DFT results

Q: What does DFT (PBEsol) give for Zn on the Al site (Zn_Al) (site 2 of 2) in In3Al2As2Sb3 (Cm, #8) (1 in 6)?
A: The substitution energy is 0.3 eV.

Q: What does PET-MAD-S 1.6 (machine-learned potential) give for Si on the Sn site (Si_Sn) in BaAu2AlSn (Cmme, #67) (1 in 6)?
A: The substitution energy is 0.8 eV.

Task: estimate the r2SCAN+rVV10 result for Si on the Ge site (Si_Ge) in YNi2GeP (I4mm, #107) (1 in 5).
Answer: substitution energy -0.5 eV

Task: estimate the r2SCAN meta-GGA result for Zn substituting for Ti in B11 TiAu (P4/nmm) (1 in 16).
Answer: substitution energy 1.1 eV

Task: estimate the DFT (PBEsol) result for Ca on the Mg site (Ca_Mg) in MgTiF6 (Fm-3m, #225) (1 in 8).
Answer: substitution energy -1.0 eV

Task: estimate the r2SCAN+rVV10 result for Nb on the vanadium site (Nb_V) (9-fold site) in SrV3O7 (Pmmn, #59) (1 in 12) (remark: doubtful: the cell's symmetry or starting geometry may have kept it from a lower structure).
Answer: substitution energy 0.3 eV

Q: What does HSE06 hybrid DFT give for Ir on the Ru site (Ir_Ru) in L12 NbRu3 (1 in 24)?
A: The substitution energy is -0.8 eV.

Task: estimate the HSE06 hybrid DFT result for Ba substituting for Y (site 1 of 2) in cubic Y2O3 (Ia-3) (1 in 16) (remark: doubtful: it includes the strain energy of another functional's geometry).
Answer: substitution energy 6.5 eV